DFT results

* B2N3Ni2Y3 (I4/mmm, #139): r²SCAN formation energy from the elements -1.4 eV atom⁻¹
* PdTl2 (I4/mcm, #140), (100)-oriented surface: GGA-PBE workfunction 3.5 eV
* neighboring Sr–vacancy pair in HfO2 (4-fold vacancy site, Δμ(O) = −1.9 eV): VASP (PBEsol, Makov-Payne) thermal trap depth of the first electron 1.23 eV
* Ni2SnTe2 (P63/mmc, #194), (0001)-oriented surface: RPBE RPBE-calculated carbon adsorption energy ΔE_C* 4.70 eV, E_ads of CH3 (RPBE) 1.23 eV, energy of adsorption of C minus that of CH3 using the Hammer–Hansen–Nørskov revised PBE (RPBE) functional 3.46 eV